Simulation summary

compound	method	work function Φ of the contact [eV]
monolayer InSe on IrTe2	r2SCAN+rVV10	5.115